Task: estimate the optB88-vdW result for CoRh7Al8 (Cmmm) (middle dopant pair).
Answer: electronic DOS in a window of about ±0.4 eV centered on the Fermi energy 0.366 states/eV per atom

Q: What does GGA-PBEsol give for a neutral Cs interstitial (Cs_i) in CsGaH4 (Pnma) (vs. pure elements, 48 atoms/cell)?
A: The formation energy E_f is 1.52 eV.

Task: estimate the GGA-PBEsol result for Ti2Ir2SiGe (P-6m2).
Answer: V/N 14.4 Å3/atom

Task: estimate the mBEEF result for the (100) face of HfTi2C (Cmmm) (4.6 Å slab) (remark: doubtful: it includes the strain energy of another functional's geometry).
Answer: surface formation energy 1.81 J/m^2

Task: estimate the PBE0 result for substitutional Bi on the Se site (Bi_Se) in Zn3Se2Te (I-4m2) (1 in every 10 substituted).
Answer: computed E_LUMO − E_HOMO 0.989 eV, total magnetic moment per cell 1 μ_B and largest atomic spin magnetic moment 0.263 μ_B

Q: What does GGA-PBEsol give for Hf3ZrIn4N8 (I4mm)?
A: The V/N is 12.1 Å3/atom.

Q: What does r2SCAN+D3(BJ) give for InSiS3 (C2/m) (remark: doubtful)?
A: The orientationally averaged effective hole mass (harmonic average) is 1.025 mₑ.

Task: estimate the PBEsol+SOC result for MnPt5 (C2/m) (remark: not the ground state).
Answer: electronic DOS in a window of about ±0.4 eV centered on the Fermi energy 1.097 states/eV per atom, largest atomic spin magnetic moment 3.691 μ_B and highest atom-resolved orbital moment mL in absolute value 0.047 μ_B

Q: What does r²SCAN give for a neutral Cs-on-K antisite defect (Cs_K) in CsK2Br3 (P-3m1) (24-atom supercell)?
A: The average outward movement of the atoms coordinating the defect site is 0.162 Å and the max. displacement of host atoms is 0.174 Å.

Task: estimate the HSE03 result for substitutional Ni on the Cu site (Ni_Cu) in HfPt6Cu (P4/mmm) (1 in every 4 substituted).
Answer: electronic DOS in a window of about ±0.4 eV centered on the Fermi energy 0.618 states/eV per atom, spin polarization P close to the Fermi level 0.76 % and largest atomic spin magnetic moment 1.570 μ_B

Q: What does r²SCAN give for the (100) surface of NaAuI3 (C2/m) (11.0 Å film)?
A: The avg. NN distance rNN is 2.741 Å, the film thickness (nucleus to nucleus) is 11.00 Å and the smallest interatomic separation is 2.606 Å.

Task: estimate the r²SCAN result for the (11-20) face of NaAgCdSe2 (P3m1) (4.3 Å slab).
Answer: ionization potential (IP) 4.83 eV

Task: estimate the GGA-PBEsol result for Hf3NbCo8 (R3m).
Answer: electronic DOS in a window of about ±0.4 eV centered on the Fermi energy 1.312 states/eV per atom, spin polarization P close to the Fermi level -10.47 % and largest atomic spin magnetic moment 0.304 μ_B

Q: What does GGA-PBEsol give for the (110) face of VNi2Ga (Fm-3m) (4.0 Å slab)?
A: The computed band-gap energy is 0.00 eV.

Q: What does r2SCAN-L give for BaYIn2 (P4/mmm)?
A: The electronic DOS in a window of about ±0.4 eV centered on the Fermi energy is 0.659 states/eV per atom.

Task: estimate the r²SCAN result for a neutral Te-on-Zn antisite (next to 2 S, 1 Se and 1 Te) in Zn5SSe3Te (P1) (30-atom cell).
Answer: average outward movement of the atoms coordinating the defect site 0.269 Å and max. displacement of host atoms 0.442 Å